{"formula": "Au at an Ru site in a-Ru₅₀Ti₅₀", "case": "avg. over sites", "xc": "RPBE on r²SCAN geometries", "remark": "not checked against measurements; a learned potential made the glass; some hops differ from the host atom's; sites were chosen for an easy hop of the host's atom", "defect-pair binding energy with a neighbouring V_Ru (positive: attractive, negative: repulsive) [eV]": 0.17}
{"formula": "Sb on Ru's site in amorphous Ru37Ta37N26", "case": "mean over sites", "xc": "RPBE on r²SCAN geometries", "remark": "not checked against measurements; a learned potential made the glass; only 1 site gave a value; sites were chosen for an easy hop of the host's atom", "defect-pair binding energy with a neighbouring V_Ru (positive: attractive, negative: repulsive) [eV]": -0.04}
{"formula": "In at an Ru site in a-Ru₇₀Ta₃₀", "case": "avg. over sites", "xc": "RPBE on r²SCAN geometries", "remark": "not checked against measurements; a learned potential made the glass; only 2 sites gave a value; sites were chosen for an easy hop of the host's atom", "defect-pair binding energy with a neighbouring V_Ru (positive: attractive, negative: repulsive) [eV]": 0.67, "Em into a neighbouring V_Ru [eV]": 0.13}
{"formula": "Nb on Ru's site in amorphous Ru72B28", "case": "mean over sites", "xc": "PBEsol on r²SCAN geometries", "remark": "not checked against measurements; a learned potential made the glass; some hops differ from the host atom's; only 2 sites gave a value; sites were chosen for an easy hop of the host's atom", "defect-pair binding energy with a neighbouring V_Ru (positive: attractive, negative: repulsive) [eV]": 0.24}